Calculated properties

PBEsol predicts that Zr on Al's site in zinc-blende AlAs in F-43m (charge +1) has an onsite force constant Φii of the zirconium atom along any direction of 12.6 eV/Å².
HSE06 predicts that substitutional Zr on the In site (ZrIn) in GaInZnO4 in R3m, No. 160 (ordered host, defect in charge state +1) (remark: its small supercell probably lowers the symmetry) has a smallest eigenvalue of the on-site force-constant matrix of Zr of 10.7 eV/Å², an on-site IFC of Zr (intermediate axis) of 22.2 eV/Å² and a largest eigenvalue of the on-site force-constant matrix of Zr of 22.2 eV/Å².
HSE06 predicts that a substitutional Zr impurity (ZrSi) in diamond cubic Si in Fd-3m, No. 227 (neutral, Zr relaxed off-center) (remark: from a small supercell, whose images affect the defect strongly) has a smallest eigenvalue of the on-site force-constant matrix of Zr of 5.7 eV/Å², an on-site IFC of Zr (intermediate axis) of 16.2 eV/Å² and a largest eigenvalue of the on-site force-constant matrix of Zr of 16.2 eV/Å².
HSE06 predicts that substitutional Zr on the Ga site (ZrGa) in zincblende GaAs in F-43m, No. 216 (defect charge of +1) (remark: from a small supercell, whose images affect the defect strongly) has an onsite force constant Φii of the zirconium atom along any direction of 13.0 eV/Å².
r2SCAN gives a substitutional Zr impurity (ZrGe) in α-Ge (neutral, Zr relaxed off-center) a smallest eigenvalue of the on-site force-constant matrix of Zr of 4.5 eV/Å², an on-site IFC of Zr (intermediate axis) of 15.7 eV/Å² and a largest eigenvalue of the on-site force-constant matrix of Zr of 15.7 eV/Å².
HSE06 gives Zr on Ga's site in zinc-blende GaP in F-43m (charge +1) (remark: from a small supercell, whose images affect the defect strongly) an onsite force constant Φii of the zirconium atom along any direction of 14.3 eV/Å².